First-principles data

Calculations on the (Ge_Si + Cu_i) complex in alpha-quartz SiO2 (space group P3221) (charge +1) with r2SCAN yield a Bader atomic charge at a single O site (distance to defect centre: 3.2 Å) of -1.58 e, a Bader atomic charge at a single O site (distance to defect centre: 3.3 Å) of -1.63 e, a Bader atomic charge at a single O site (distance to defect centre: 3.4 Å) of -1.63 e, a Bader atomic charge at a single Si site (distance to defect centre: 3.4 Å) of 3.25 e, a Bader atomic charge at a single O site (distance to defect centre: 3.6 Å) of -1.63 e and a Bader atomic charge at a single Si site (distance to defect centre: 3.9 Å) of 3.26 e.
Calculations on the (In_Hf + Si_Hf) complex in baddeleyite-type HfO2 (charge -1) with r2SCAN yield a Bader atomic charge at a single O site (distance to defect centre: 3.1 Å) of -1.30 e, a Bader atomic charge at a single O site (distance to defect centre: 3.3 Å) of -1.33 e, a Bader atomic charge at a single O site (distance to defect centre: 3.6 Å) of -1.31 e, a Bader atomic charge at a single Hf site (distance to defect centre: 3.7 Å) of 2.63 e, a Bader atomic charge at a single O site (distance to defect centre: 3.8 Å) of -1.34 e and a Bader atomic charge at a single O site (distance to defect centre: 3.9 Å) of -1.29 e.
With r2SCAN, we obtain for the (Al_Si + F_O) complex in HfSiO4 (space group I41/amd) (charge 0) a Bader atomic charge at a single O site (distance to defect centre: 3.2 Å) of -1.49 e, a Bader atomic charge at a single Hf site (distance to defect centre: 3.5 Å) of 2.73 e, a mean Bader charge on 2 O atoms at 3.7 Å from the defect centre of -1.48 e, a mean Bader charge on 2 Hf atoms at 3.9 Å from the defect centre of 2.73 e, a Bader atomic charge at a single O site (distance to defect centre: 4.1 Å) of -1.48 e and a Bader atomic charge at a single O site (distance to defect centre: 4.9 Å) of -1.47 e.
Calculations on an O atom (bonded to H and C; donating an H bond to O) of intact adsorbed hexafluoroacetylacetone (enol) on fluorinated wurtzite ZnO(10-10), with 11.9 F per nm² (coverage 0.75 per nm²) with r2SCAN on r2SCAN+rVV10 geometries (remark: the surface is metastable, as it has a lower form; at best metastable, as a reacted form is lower; a bond of the surface opens; less sure, as electrons probably drifted into a level that the hole pulls down) yield a Bader charge on O in the core-hole state, including the charge of the hole of -0.73 e and a Bader electron gain ΔN of the adsorbate in response to core ionization (overestimates the transferred charge) of 0.17.